## non-crystalline In–Ga–Zn oxide with [In]:[Ga]:[Zn] = 2:3:1, O atom (bonded to 2 Ga and 1 Zn; to 3 Ga and 1 Zn without the defect; 2.84 Å from the defect) at interstitial H (charge -1; as a hydroxyl; nearest metals Ga at 2.3 Å, Zn at 2.5 Å, Zn at 2.8 Å, Ga at 2.9 Å and In at 2.9 Å)
LAK on r2SCAN geometries results
remark: such values missed their lab check; a learned potential made the glass; it may ionize in a larger cell; metals trap two of the electrons, and in HSE06 such forms are almost never as stable as charge +1
¹⁷O quadrupole coupling C_Q (eQV_zz/h): 3.51 MHz

## a-In-Ga-O (cation ratio In:Ga = 1:5), O atom (bonded to 3 Ga at 1.83 to 2.02 Å), quenched structure 4, no defects
LAK on r2SCAN geometries results
remark: such values missed their lab check; a learned potential made the glass
¹⁷O quadrupole coupling C_Q (eQV_zz/h): 5.39 MHz